First-principles data

BiMgF5 (Immm); r2SCAN shifted to the HSE06 gap + spin-orbit coupling; direct absorption edge (α = 1 μm⁻¹): 4.88 eV; theoretical absorption threshold measured from the band-gap energy: 0.55 eV; direct absorption edge (α = 10 μm⁻¹): 5.45 eV; 589 nm absorption coefficient due to k-conserving transitions: 0.00 per μm; theoretical maximum power conversion efficiency of a 0.5 μm thick solar cell from direct absorption: 0.0 %
Y<sub>3</sub>ZnC<sub>3</sub> (#51); r2SCAN+rVV10; CIELAB lightness L*: 65; CIELAB red-green coordinate a*: 7; b* value: 3; C* (CIELAB color): 8